Pd at the Mo Σ3 (111) symmetric tilt GB with [1-10] tilt axis (bcc), one segregated atom for every 0.69 nm² of boundary by r2SCAN (remark: not checked against measurements) → surface binding energy of the solute relative to a substitutional site in bulk Mo, negative for binding, at the most stable site on either fracture surface -1.70 eV
bare monoclinic HfO2(-111), ordered monolayer of the phosphonic acid C12H27O3P (R-PO(OH)2 → RPO3H* + H*, R = dodecyl, H* on a surface anion), 2.29 molecules per nm², 1 per cell by BEEF-vdW on rev-vdW-DF2 geometries (remark: not checked against measurements; protons moved, so the layer isn't quite the equation's product) → energy of reaction per attached molecule starting from the unfunctionalised substrate and the gas (negative if downhill) -3.69 eV
gaseous Ru(OH)4⁻, anion of: tetrahydroxoruthenium by ωB97M-V//ωB97X-D3(BJ) → multiplicity of the electronic ground state 4
the gas-phase dissociation Ti(tBu)Cl3 → TiCl3 + tBu by ωB97M-V//ωB97X-D3(BJ) (remark: not checked against measurements) → dissociation energy at 0 K 1.84 eV
MIM structure with a monoclinic HfO2(010) dielectric, TiN(001) electrodes and 3.7 × 10¹⁴ cm⁻² of excess O, O atom (bonded to 3 Hf at 2.00 to 2.08 Å; 3.1 Å from the defect's centre; 4.4 Å into the monoclinic HfO2(010) from the electrode's outer plane) at interstitial O (1.7 Å into the monoclinic HfO2(010) from the electrode's outer plane) in a stack by r²SCAN ΔSCF (remark: atoms' shifts narrowly missed their lab check; one small model of the interface; includes a wider rearrangement of the stack; the oxide's binding energies are probably too high) → O 1s core-electron binding energy (CEBE) from the Fermi level, with one-line calibration to experiment 530.75 eV
the aqueous reaction HF + V(O)(OH)2(OV(O)(OH)2) → V(O)F(OH)2 + V(O)(OH)3, undissociated molecules at 1 mol/L in pure water, no explicit solvent by ωB97M-V/C-PCM//B3LYP-D4 (remark: checked against only a few measurements) → reaction free energy at 25 °C -19.0 kJ/mol
gas-phase reaction InCpMe2 → InCpMe + Me by a collision-limit estimate on CCSD(T)//PBE0-D3(BJ) (remark: not checked against measurements) → log10(k∞,max/s⁻¹) at 200 °C -8.0, log10(k∞,max/s⁻¹) at 300 °C -3.3, log10(k∞,max/s⁻¹) at 400 °C 0.0
H–Os pair (neutral atoms, isolated), lowest electronic state found, relative to the separated-atom limit by scalar-relativistic r²SCAN (remark: not checked against measurements; lacks spin-orbit coupling, which matters here) → two-body interaction energy at 0.45 Å separation 179.6 eV, two-body interaction energy at 0.5 Å separation 131.4 eV, two-body interaction energy at 0.6 Å separation 72.45 eV, two-body interaction energy at 0.7 Å separation 40.91 eV, two-body interaction energy at 0.8 Å separation 23.06 eV, two-body interaction energy at 0.9 Å separation 12.49 eV